Simulation summary

Compound; Space group; Theory; Result; measured
Y2Pb; P4/nmm; PET-MAD-S 1.6 (machine-learned potential); "GH 33.65 GPa; aggregate Young's modulus Y (VRH) 84.67 GPa; elastic tensor component C11 90.49 GPa; elastic tensor component C12 45.85 GPa; elastic tensor component C13 28.70 GPa; elastic tensor component C33 141.5 GPa"; -
Mn2Fe3Pt2Ni3; P4/mmm; PET-OMat-S (machine-learned potential); "GH 69.59 GPa; aggregate Young's modulus Y (VRH) 184.0 GPa; elastic tensor component C11 267.3 GPa; elastic tensor component C12 77.90 GPa; elastic tensor component C13 158.4 GPa; elastic tensor component C33 244.2 GPa"; -
VPd6In; P4/mmm; MACE-MPA-0 (machine-learned potential); "GH 66.54 GPa; aggregate Young's modulus Y (VRH) 174.6 GPa; elastic tensor component C11 214.8 GPa; elastic tensor component C12 128.3 GPa; elastic tensor component C13 122.8 GPa; elastic tensor component C33 217.4 GPa"; -
In2BiAs; P-4m2; LDA; "GH 18.67 GPa; aggregate Young's modulus Y (VRH) 49.51 GPa; elastic tensor component C11 75.43 GPa; elastic tensor component C12 28.43 GPa; elastic tensor component C13 38.42 GPa; elastic tensor component C33 65.99 GPa"; -
TiWAlC; P-6m2; PET-MAD-S 1.6 (machine-learned potential); "GH 123.5 GPa; aggregate Young's modulus Y (VRH) 296.3 GPa; elastic tensor component C11 311.5 GPa; elastic tensor component C12 67.64 GPa; elastic tensor component C13 98.20 GPa; elastic tensor component C33 332.2 GPa"; -
Ba5Pt2Sn; I4/mcm; PBEsol; "GH 11.93 GPa; aggregate Young's modulus Y (VRH) 31.53 GPa; elastic tensor component C11 43.82 GPa; elastic tensor component C12 30.31 GPa; elastic tensor component C13 20.56 GPa; elastic tensor component C33 38.36 GPa"; -
CaTlO6I; P312; PBEsol; "GH 37.51 GPa; aggregate Young's modulus Y (VRH) 98.60 GPa; elastic tensor component C11 186.7 GPa; elastic tensor component C12 108.8 GPa; elastic tensor component C13 48.35 GPa"; -
baddeleyite-type TiO2; P21/c; r2SCAN; "GH 99.33 GPa; aggregate Young's modulus Y (VRH) 253.4 GPa; Poisson's ratio (Voigt–Reuss–Hill average) 0.275; speed of sound (longitudinal, polycrystalline) 8.371 km s⁻¹; transverse acoustic velocity vT in polycrystalline form 4.661 km s⁻¹"; "TiO2 (phase not stated): Poisson's ratio = 0.28 (polycrystal, 298 K); TiO2 (rutile, P42/mnm): shear modulus = 113.6 GPa (298 K), longitudinal speed of sound = 9400 m/s (average value), transverse speed of sound = 5.4 km/s (single crystal); TiO2 (tetragonal): Young's modulus = 280 GPa"
Fe5CoRh2; P4_2/mmc; MACE-MPA-0 (machine-learned potential); "GH 85.75 GPa; aggregate Young's modulus Y (VRH) 225.4 GPa; highest zone-center phonon frequency of the computed cell 274.4 cm^-1; total energy with respect to the I4/mmm-ordered phase -11.24 meV/atom; Poisson's ratio (Voigt–Reuss–Hill average) 0.314; speed of sound (longitudinal, polycrystalline) 5.978 km s⁻¹"; -
Pt3Ag5; Cmmm; EAM (force field); "GH 43.60 GPa; aggregate Young's modulus Y (VRH) 119.0 GPa; Poisson's ratio (Voigt–Reuss–Hill average) 0.365; speed of sound (longitudinal, polycrystalline) 3.703 km s⁻¹; transverse acoustic velocity vT in polycrystalline form 1.709 km s⁻¹; elastic Debye temperature θD 229.2 K"; -
AgIn3P2Te2; P-4m2; r2SCAN; "GH 20.95 GPa; aggregate Young's modulus Y (VRH) 55.53 GPa; elastic tensor component C11 89.61 GPa; elastic tensor component C12 26.44 GPa; elastic tensor component C13 42.98 GPa"; -
In2O2ClBr; Pmm2; MACE-MPA-0+D3(BJ) (machine-learned potential); "GH 19.07 GPa; aggregate Young's modulus Y (VRH) 46.07 GPa; Poisson's ratio (Voigt–Reuss–Hill average) 0.208"; -
ZrMn3Pd12; P4/mmm; SevenNet-0 (machine-learned potential); "GH 39.68 GPa; aggregate Young's modulus Y (VRH) 107.4 GPa; elastic tensor component C11 157.2 GPa; elastic tensor component C12 109.0 GPa; elastic tensor component C13 107.0 GPa; elastic tensor component C33 143.2 GPa"; -
HgMg4S5; I-4; PET-OMat-S+D3(BJ) (machine-learned potential); "GH 16.99 GPa; aggregate Young's modulus Y (VRH) 46.49 GPa; elastic tensor component C11 76.88 GPa; elastic tensor component C12 46.82 GPa; elastic tensor component C13 52.52 GPa; elastic tensor component C33 71.09 GPa"; -
Cu2NiAl3; P4/mmm; PET-OMat-S (machine-learned potential); "GH 41.60 GPa; aggregate Young's modulus Y (VRH) 113.0 GPa; elastic tensor component C11 148.5 GPa; elastic tensor component C12 125.0 GPa; elastic tensor component C13 122.9 GPa; elastic tensor component C33 152.4 GPa"; -
CeIrCoSi2; C2; MACE-MPA-0 (machine-learned potential); "GH 78.16 GPa; aggregate Young's modulus Y (VRH) 198.4 GPa; highest zone-center phonon frequency of the computed cell 390.5 cm^-1; total energy with respect to the I-4m2-ordered phase -10.70 meV/atom; Poisson's ratio (Voigt–Reuss–Hill average) 0.269; speed of sound (longitudinal, polycrystalline) 5.195 km s⁻¹"; -
Na2O; P4_2/mnm; PBEsol; "GH 19.53 GPa; aggregate Young's modulus Y (VRH) 50.55 GPa; elastic tensor component C11 48.12 GPa; elastic tensor component C12 38.62 GPa; elastic tensor component C13 27.10 GPa"; -
KVF2Cl2; P4/mmm; MACE-MPA-0 (machine-learned potential); "GH 22.40 GPa; aggregate Young's modulus Y (VRH) 57.88 GPa; elastic tensor component C11 131.5 GPa; elastic tensor component C12 15.50 GPa; elastic tensor component C13 14.48 GPa; elastic tensor component C33 77.97 GPa"; -
Zr4PtIn3; P4/mmm; SevenNet-0 (machine-learned potential); "GH 22.60 GPa; aggregate Young's modulus Y (VRH) 63.13 GPa; elastic tensor component C11 117.5 GPa; elastic tensor component C12 88.27 GPa; elastic tensor component C13 93.59 GPa; elastic tensor component C33 134.1 GPa"; -
Sc3Ga2Al3As8; Cmm2; PET-OMAD-S (machine-learned potential); "GH 12.69 GPa; aggregate Young's modulus Y (VRH) 35.68 GPa; Poisson's ratio (Voigt–Reuss–Hill average) 0.406; speed of sound (longitudinal, polycrystalline) 4.458 km s⁻¹; transverse acoustic velocity vT in polycrystalline form 1.776 km s⁻¹; elastic Debye temperature θD 205.9 K"; -
HgZn4S3Se2; Imm2; PET-OMat-S (machine-learned potential); "GH 26.80 GPa; aggregate Young's modulus Y (VRH) 69.94 GPa; Poisson's ratio (Voigt–Reuss–Hill average) 0.305; speed of sound (longitudinal, polycrystalline) 4.277 km s⁻¹; transverse acoustic velocity vT in polycrystalline form 2.265 km s⁻¹; elastic Debye temperature θD 265.9 K"; -
Ga6NP4As; P3m1; GFN1-xTB (tight binding); "GH 34.62 GPa; aggregate Young's modulus Y (VRH) 88.96 GPa; elastic tensor component C11 119.5 GPa; elastic tensor component C12 51.85 GPa; elastic tensor component C13 34.81 GPa; elastic tensor component C33 138.2 GPa"; -
Zr3PtNiCuAl3; P-6; EAM (force field); "GH 19.67 GPa; aggregate Young's modulus Y (VRH) 55.76 GPa; elastic tensor component C11 128.0 GPa; elastic tensor component C12 94.19 GPa; elastic tensor component C13 119.3 GPa; elastic tensor component C33 142.3 GPa"; -
Au2SiSTe2; I4mm; PET-OMat-S (machine-learned potential); "GH 17.09 GPa; aggregate Young's modulus Y (VRH) 46.58 GPa; Poisson's ratio (Voigt–Reuss–Hill average) 0.363; speed of sound (longitudinal, polycrystalline) 3.076 km s⁻¹; transverse acoustic velocity vT in polycrystalline form 1.427 km s⁻¹; elastic Debye temperature θD 167.3 K"; -